Within ωB97M-V//r²SCAN+rVV10, SiH(NMe2)3 adsorbed on amorphous HfO2 with 6.7 F per nm² (coverage 0.84 per nm², intact) (remark: not checked against measurements; one small patch, and a learned potential made the glass; the surface is metastable, as it has a lower form) is found to have an adsorption energy (negative if bound) of -2.24 eV.
SiHI3 adsorbed on Mo/Si-terminated tetragonal MoSi2(110) was studied in RPBE//rev-vdW-DF2 (remark: the same calculation in rev-vdW-DF2 missed its lab check; some starts fell apart, so it may be short-lived), where its adsorption energy E_ads (negative = bound) equals -1.42 eV and its reaction energy to form it from the gases HI, SiH4 and H2 equals -3.22 eV.
Within rev-vdW-DF2, Al(N(CH3)2)3 adsorbed on Al/Cu-terminated θ-CuAl2(101) (remark: this method missed its lab check) is found to have an adsorption energy E_ads (negative = bound) of -2.40 eV and an energy of formation from Al(s), CH4(g), NH3(g) and H2(g) of 2.57 eV.
TiI4 adsorbed on Al-terminated γ-TiAl(110) precovered with 8.8 H per nm² (slab area 1.37 × 10⁻¹⁴ cm² per cell) was studied in r²SCAN+rVV10//rev-vdW-DF2 (remark: the same calculation in rev-vdW-DF2 missed its lab check on clean surfaces; the energy of spin polarization is rev-vdW-DF2's; the slab's lower magnetic state isn't used), where its adsorption energy E_ads (negative = bound) equals -2.70 eV.